DFT results

Compound, Symmetry, Theory, Remark, Energy of mixing from Ca3GeO and Ca3GeS in the Pm-3m structure [meV/atom]
Ca6Ge2SO, Fm-3m, GGA-PBE, doubtful: the cell and its end members may not have kept one structure, 4.185